Simulation summary

At the DFT-PBEsol level, CdCaSi in P6_3/mmc shows a volume per atom of 22 Å³ per atom.

According to DFT-PBE, the H3C–Si(O)–Si–Cl surface dimer at +1.5% strain has a strain and steric energy penalty of 0.95 eV per dimer.

At the DFT (r2SCAN) level, TmRhAl in Pnma shows a formation energy from the elements of -1.0 eV atom⁻¹.

At the DFT-PBE level, Pd on Pd(100), at 385 K and 0.5 ML/s shows an adatom diffusion barrier on a flat terrace of 0.730 eV and a step-descent barrier of 0.856 eV.

According to DFT-PBEsol, Ir4LaB4 in P4_2/n has a density of 13.62 g/cc and a D(EF) of 0.26 per eV per atom.

At the DFT code (r2SCAN) level, Si:Ga ([Ga] = 10^20 cm⁻³) grown at 700 °C (remark: in holes, at the solubility limit) shows a log10 doping limit (cm⁻³) of 19.67.

According to r2SCAN+rVV10, YNa2CsCl6 in P2_1 has a formation energy from the elements of -2.4 eV atom⁻¹.

According to RPBE, a (201)-oriented InPt2Sc2 surface in P4/mbm has a DFT-RPBE energy of side-by-side CH4 dissociation products of 0.73 eV.

According to DFT (r2SCAN), LaTlO2 in P-3m1 has a formation energy from the elements of -2.5 eV atom⁻¹.

At the DFT (r2SCAN) level, Ga3Ni2 in P-3m1 shows a net magnetization of 0.0 μ_B/atom.

According to DFT-PBEsol, Al4BaNaO6N in Pna2_1 has a density of 3.87 g/cc.

At the r2SCAN+rVV10 level, AlPb2SbO6 in Fm-3m shows a density of 9.19 g/cc, a formation energy with respect to competing phases of 60 meV/atom and an E_coh of 4.90 eV atom⁻¹.

At the DFT code (PBEsol) level, GaN: the GaN(10−10) surface with 1 O and 3 H added, structure 8e8de2 shows an E_rel (start = 0) of -0.26 eV.

According to DFT (r2SCAN), K5NaI6O18 in P1 has a density of 4.01 g/cc, a formation energy with respect to competing phases of 12 meV/atom and an E_coh of 3.12 eV atom⁻¹.

At the DFT (r2SCAN) level, CeIr2Be2 in I4/mmm shows a largest atomic magnetic moment of 0.76 Bohr magnetons, a magnetic polarization J of 0.12 T and an abs(P(EF)) of 37 %.

At the hybrid DFT (HSE06) level, BeTiN2 in P-3m1 shows a theoretical bandgap energy of 3.5 eV.

According to DFT (r2SCAN), Cu6GaAl in Pmm2 has a net magnetization of 0.0 μ_B/atom.

According to r2SCAN+rVV10, the (111) surface of K2CoIrS4 in P2/m (no spin) has an IP of 3.8 eV.

At the DFT-PBE level, Pt2CsP2 in I4/mmm shows a volume per atom of 25 Å³ per atom.

According to our DFT code (PBEsol), SiO2: α-quartz with 2 C, 1 O and 2 H added, structure edc1cc has an E_rel (start = 0) of -0.58 eV.

At the r2SCAN+rVV10 level, CdTl2Cl4 in P2_1/m shows a density of 5.25 g/cc, a formation energy with respect to competing phases of 76 meV/atom and an E_coh of 2.87 eV atom⁻¹.

At the VASP (mBJ) level, GaIn3As3Sb subjected to a strain of −2% shows a common logarithm of the Auger coefficient for the direct eeh process of -26.80 cm⁶/s, a log10 of the phononless hole Auger coefficient of -26.66 cm⁶/s and an intervalley separation from Γ to the lowest X or L valley of 0.462 eV.

According to DFT (r2SCAN), BaSc4Au3Pb in P4/nmm has a net magnetization of 0.0 μ_B/atom.

According to DFT (r2SCAN), NbNaF6 in R-3 has a STH binding energy of 2.24 eV and an ε_STH − ε_VBM of 5.01 eV.